Calculated properties

Within LDA, K3ScH2F4 in C2/m (remark: doubtful: it includes the strain energy of another functional's geometry) is found to have an energy of mixing from K3ScF6 and K3ScH6 in the C2/m structure of -9.442 meV/atom.